sapphire (aluminum oxide), vacancy–zinc complex (VO–ZnAl), charge +2, spin 1/2, about C1 symmetry, nucleus: Al with 6 O at 1.84 to 2.00 Å, 1.87 Å from the atom with the most spin; PBEsol on HSE06 geometries; aluminum-27 nuclear quadrupole coupling eQV_zz/h 2.30 MHz; integrated spin magnetization in the atom's Voronoi volume -0.001 electrons
wurtzite aluminum nitride in P6₃mc, hydrogen–calcium complex (Hᵢ–Ca_Al), charge +1, spin 1/2, about C1 symmetry, nucleus: Al with 4 N at 1.86 to 1.90 Å, 1.9 Å from the atom with the most spin; PBEsol on HSE06 geometries; aluminum-27 nuclear quadrupole coupling eQV_zz/h 5.07 MHz; integrated spin magnetization in the atom's Voronoi volume -0.001 electrons